The (010) surface of MnFe3Co in Cm (5.9 Å film) was studied in r²SCAN (remark: doubtful), where its surface formation energy equals 2.4 J m-2.
The (100) facet of Y2ScIn2 in P4/mbm (7.8 Å film) was studied in PBEsol, where its surface formation energy equals 1.4 J m-2.
Within HSE06, the (110) facet of La3AuZn2 in P4/mmm (5.3 Å film) (remark: doubtful: it includes the strain energy of another functional's geometry) is found to have a surface formation energy of 0.9 J m-2.
Within r²SCAN, the (010) surface of Y6CSe5 in C2/m (11.9 Å film) is found to have a surface formation energy of 0.9 J m-2.
Within PET-MAD-S 1.6 (machine-learned potential), the (001) facet of Ti3Zn2O in P4_132 (8.4 Å film) is found to have a surface formation energy of 2.2 J m-2.
Within HISS, the (110) facet of La2AsSe in P4/mmm (12.1 Å film) (remark: doubtful: it includes the strain energy of another functional's geometry) is found to have a surface formation energy of 0.6 J m-2.
The (100) facet of NaAgN2O4 in Fdd2 (5.8 Å film) was studied in PBEsol (remark: doubtful: the cells may differ in a second way, such as a distortion that only some of them made, so their differences needn't come from the stated change), where its surface formation energy equals 0.1 J m-2.
Within PBEsol, the (010) surface of AuAg3 in C2/m (7.2 Å film) is found to have a surface formation energy of 1.2 J m-2.
Within LDA, the (001) surface of rock-salt YSe in Fm-3m (11.4 Å film) (remark: doubtful: it includes the strain energy of another functional's geometry) is found to have a surface formation energy of 0.8 J m-2.
Within r²SCAN, the (010) facet of ScBiS2 in C2/c (7.3 Å film) is found to have a surface formation energy of 0.5 J m-2.
Within MACE-MPA-0 (machine-learned potential), the (010) facet of InAl2Sb3 in Cc (6.7 Å film) is found to have a surface formation energy of 0.4 J m-2.
The (11-20) facet of SrNiCu2 in R3m (10.3 Å film) was studied in r²SCAN, where its surface formation energy equals 1.2 J m-2.